Calculated properties

At the HSE06 hybrid DFT level, orthorhombic Hf3BN2 (#71) ((001) in-plane biaxial strain of -2.25%) shows a volume of 12 Å³ per atom.